PBEsol predicts that FeSiAl (I4mm, No. 107) has a density of states within about 0.2 eV of the Fermi level of 0.387 states/eV per atom, a mean Fermi velocity of 3.096 10⁵ m/s, a spin polarisation near the Fermi level of -2.80 %, a shear modulus (Hill average) of 87.32 GPa, a Young's modulus (Hill average) of 222.3 GPa and an elastic constant C11 of 210.7 GPa.
PBEsol+SOC gives TmMg₃ (Pm3̄m, No. 221) (cell parameters taken from TmIn₃) a density of states within about 0.2 eV of the Fermi level of 2.758 states/eV per atom, a largest spin moment on one atom of 1.127 μB and a largest orbital moment on one atom, in size of 2.116 μB.
HSE06 predicts that CaIrPb₂ (Cmcm, No. 63) ((001) in-plane biaxial strain of -1%) has a density of states within about 0.2 eV of the Fermi level of 0.382 states/eV per atom, an energy relative to the unstrained cell of 1.344 meV/atom and a mean in-plane stress, positive in tension of -0.951 GPa.
PBEsol gives IrAgPtNiAl₄ (Pmmm, No. 47) a density of states within about 0.2 eV of the Fermi level of 0.323 states/eV per atom, a shear modulus (Hill average) of 62.96 GPa, a Young's modulus (Hill average) of 168.5 GPa, a Poisson's ratio (Hill average) of 0.338, a longitudinal speed of sound in a polycrystal of 5.099 km/s and a transverse speed of sound in a polycrystal of 2.520 km/s.
r²SCAN+rVV10 gives Ta₃Pd₂PtIn₃ (P6̄2m, No. 189) a density of states within about 0.2 eV of the Fermi level of 0.614 states/eV per atom.
r²SCAN predicts that BaCo₂Si (P6₃/mmc, No. 194) ((0001) in-plane biaxial strain of -2.4%) has a density of states within about 0.2 eV of the Fermi level of 0.399 states/eV per atom, a spin polarisation near the Fermi level of 16.00 % and a largest spin moment on one atom of 1.658 μB.
r²SCAN+D3(BJ) predicts that VZrPtS₆ (P3m1, No. 156) (cell parameters taken from HfZrPtS₆) has a density of states within about 0.2 eV of the Fermi level of 0.341 states/eV per atom, a spin polarisation near the Fermi level of 81.57 % and a largest spin moment on one atom of 1.419 μB.
r²SCAN+D3(BJ) predicts that TiMoS₄ (P6̄m2, No. 187) ((0001) in-plane biaxial strain of +2%) has a density of states within about 0.2 eV of the Fermi level of 0.344 states/eV per atom, an energy relative to the unstrained cell of 10.79 meV/atom and a mean in-plane stress, positive in tension of 4.736 GPa.
PBEsol predicts that Fe6GaGe (P-6m2) (-3% biaxial strain in the (0001) plane) has a density of states within about 0.2 eV of the Fermi level of 0.842 states/eV per atom, a spin polarisation near the Fermi level of 4.07 %, a largest spin moment on one atom of 1.990 μB, an energy relative to the unstrained cell of 27.46 meV/atom and a mean in-plane stress, positive in tension of -12.89 GPa.
r²SCAN predicts that Ir₃Sn₄ (R3̄m, No. 166) has a density of states within about 0.2 eV of the Fermi level of 0.389 states/eV per atom.
HSEsol+SOC predicts that B8 AlAs (ε_[0001] = +1%, uniaxial) has a density of states within about 0.2 eV of the Fermi level of 0.154 states/eV per atom, a mean Fermi velocity of 6.955 10⁵ m/s, an energy relative to the unstrained cell of 0.657 meV/atom and a uniaxial stress, positive in tension of 1.300 GPa.
OFR2 predicts that Li2RuO3 (Immm) has a density of states within about 0.2 eV of the Fermi level of 0.383 states/eV per atom, a spin polarisation near the Fermi level of -18.60 % and a largest spin moment on one atom of 1.275 μB.
PBEsol gives ordered Sn₀.₂₅Ge₀.₇₅S (Pmmm, No. 47) (pressurized to 1.5 GPa) a density of states within about 0.2 eV of the Fermi level of 0.043 states/eV per atom.
AM05 predicts that Al₄Sb₃Se (Cmmm, No. 65) (cell parameters taken from Sc₄Sb₃Se) has a density of states within about 0.2 eV of the Fermi level of 0.463 states/eV per atom.
r²SCAN-L gives Cd₃SnTe₄ (Pm3̄m, No. 221) (shear strain of +2.25% between the [110] and [001] directions) a density of states within about 0.2 eV of the Fermi level of 0.185 states/eV per atom, an energy relative to the unstrained cell of 0.878 meV/atom and a shear stress of 0.439 GPa.
PBEsol predicts that GeSi₄C (Imm2, No. 44) has a density of states within about 0.2 eV of the Fermi level of 0.044 states/eV per atom.
r²SCAN-L predicts that hcp Ga (P63/mmc) has a density of states within about 0.2 eV of the Fermi level of 0.394 states/eV per atom, a mean Fermi velocity of 15.58 10⁵ m/s and an energy relative to the Pa-3 structure of 1.75 meV/atom.
HSE06 gives WTe₂F (R3̄m, No. 166) a density of states within about 0.2 eV of the Fermi level of 0.391 states/eV per atom and a mean Fermi velocity of 5.368 10⁵ m/s.
vdW-DF2 gives Ca₂CoPdZn (Imm2, No. 44) a density of states within about 0.2 eV of the Fermi level of 0.611 states/eV per atom, a spin polarisation near the Fermi level of -14.25 % and a largest spin moment on one atom of 0.189 μB.
r²SCAN-L predicts that HfPd₈ (I4/mmm, No. 139) (ε_[001] = +2%, uniaxial) has a density of states within about 0.2 eV of the Fermi level of 0.942 states/eV per atom.
r²SCAN predicts that Ta₃Ag (Cmmm, No. 65) (pressurized to 8 GPa) has a density of states within about 0.2 eV of the Fermi level of 0.750 states/eV per atom and a mean Fermi velocity of 4.269 10⁵ m/s.
BEEF-vdW predicts that HfFeAl₅ (P4/mmm, No. 123) has a density of states within about 0.2 eV of the Fermi level of 0.406 states/eV per atom.
PBEsol predicts that HfTiP (P6̄2m, No. 189) has a density of states within about 0.2 eV of the Fermi level of 0.866 states/eV per atom, a shear modulus (Hill average) of 104.2 GPa, a Young's modulus (Hill average) of 261.1 GPa, an elastic constant C11 of 300.7 GPa, an elastic constant C12 of 109.3 GPa and an elastic constant C13 of 119.9 GPa.
LDA predicts that ordered TiI₂.₅Br₀.₅ (Amm2, No. 38) ((001) in-plane biaxial strain of +2%) has a density of states within about 0.2 eV of the Fermi level of 1.070 states/eV per atom, an energy relative to the unstrained cell of 5.184 meV/atom and a mean in-plane stress, positive in tension of 1.078 GPa.